Simulation summary

## clean α-Al$_2$O$_3$(0001), C atom (bonded to 3 H and F) of intact adsorbed CH3F, surface coverage 0.73 nm⁻²
r²SCAN on r²SCAN+rVV10 geometries results
C Bader charge (ground state): 0.35 e